First-principles data

* SnGe3Si6 [Imm2], +3% biaxial strain in the (100) plane: r²SCAN (remark: doubtful: differences from other cells or methods may come from unequal k-meshes, smearings or other settings) lowest zone-centre optic mode frequency (negative when imaginary) 61.29 cm⁻¹
* PdHfTe₄ [P3̄m1, No. 164]: PET-OMat-S (machine-learned potential) VRH shear modulus G 12.83 GPa, isotropic Young's modulus in the Voigt–Reuss–Hill (VRH) scheme 32.52 GPa, second-order elastic constant C11 68.82 GPa, second-order elastic constant C12 22.32 GPa, second-order elastic constant C13 12.13 GPa, second-order elastic constant C33 20.34 GPa